DFT results

Crystal & Space group & Method & Remark & Result \\
\hline
SrAg2S2 & I4/mmm & LDA & doubtful & hole conductivity effective mass (directional harmonic mean) 1.142 m_e \\
Li₂PbGeTe₂SSe & Cm & optPBE-vdW & doubtful & hole conductivity effective mass (directional harmonic mean) 0.550 m_e \\
CsAgBr₂ & R3̄m & GGA-PBEsol & doubtful & hole conductivity effective mass (directional harmonic mean) 1.069 m_e \\
CsRb₂TeF & P4/mmm & GGA-PBEsol & - & hole conductivity effective mass (directional harmonic mean) 0.551 m_e; Voigt–Reuss–Hill shear modulus 11.60 GPa; E_VRH 29.05 GPa; C11 37.30 GPa; C12 12.55 GPa \\
Cs₃F₂Br & P3̄m1 & r2SCAN+SOC & - & hole conductivity effective mass (directional harmonic mean) 2.402 m_e \\
Cd₆ZnS₂Se₅ & R3m & LDA & - & hole conductivity effective mass (directional harmonic mean) 0.157 m_e \\
Mg2BiAsP2 & P1 & TPSS & - & hole conductivity effective mass (directional harmonic mean) 0.223 m_e \\
K2SnBr4 & C2/m & GGA-PBEsol & - & hole conductivity effective mass (directional harmonic mean) 0.924 m_e; Voigt–Reuss–Hill shear modulus 7.14 GPa; E_VRH 18.23 GPa; Poisson's ratio (Hill) 0.276; longitudinal sound velocity vl (polycrystalline) 2.542 km s⁻¹ \\
PbZn₃Te₂Se₂ & Cmm2 & OFR2 & - & hole conductivity effective mass (directional harmonic mean) 0.672 m_e \\
CaAl₂Ge₂O₈ & P3̄ & r2SCAN+D3(BJ)-ATM & doubtful & hole conductivity effective mass (directional harmonic mean) 5.135 m_e \\
Ag₂In₂Zr₂Te₃Se₃ & Pm & MGGAC & - & hole conductivity effective mass (directional harmonic mean) 0.515 m_e \\
RaSrMgMoO₆ & F4̄3m & MS0 & doubtful & hole conductivity effective mass (directional harmonic mean) 1.633 m_e \\
SnPb₂ZnSeTe₃ & Pm & HSE & - & hole conductivity effective mass (directional harmonic mean) 0.185 m_e; ΔE_mix vs. Amm2 Pb₃ZnSeTe₃ and Amm2 Sn₃ZnSeTe₃ -0.536 meV per atom \\
Al₃PAsSb & P3m1 & TASK & - & hole conductivity effective mass (directional harmonic mean) 0.325 m_e \\
HfAuGa & F4̄3m & r²SCAN & - & hole conductivity effective mass (directional harmonic mean) 0.688 m_e \\
Pb₃TeO₄I₂ & Amm2 & HSE & doubtful & hole conductivity effective mass (directional harmonic mean) 0.768 m_e \\
KSrP & F4̄3m & LDA & doubtful & hole conductivity effective mass (directional harmonic mean) 1.246 m_e \\
Mg₆S₅Se & P3̄m1 & r2SCAN+SOC & - & hole conductivity effective mass (directional harmonic mean) 0.547 m_e \\
Sc₂S₂Te & Immm & LDA & - & hole conductivity effective mass (directional harmonic mean) 0.261 m_e \\
CdHgZn₂Se₃Te & P1 & WC & doubtful: the gap is so narrow that the bands may be inverted & hole conductivity effective mass (directional harmonic mean) 0.072 m_e \\
Li₂SrTiO₄ & I4̄2m & r²SCAN & - & hole conductivity effective mass (directional harmonic mean) 2.770 m_e \\
NaBaSb & P4/nmm & GGA-PBEsol & - & hole conductivity effective mass (directional harmonic mean) 0.237 m_e; Voigt–Reuss–Hill shear modulus 17.03 GPa; E_VRH 42.51 GPa; C11 55.95 GPa; C12 14.33 GPa \\
CsLuO₂ & P6₃/mmc & GGA-PBEsol & - & hole conductivity effective mass (directional harmonic mean) 1.067 m_e; Voigt–Reuss–Hill shear modulus 48.38 GPa; E_VRH 123.6 GPa; C11 202.6 GPa; C12 57.94 GPa \\
RbInC₂O₆ & R3̄ & r2SCAN+D3(BJ) & doubtful & hole conductivity effective mass (directional harmonic mean) 3.634 m_e \\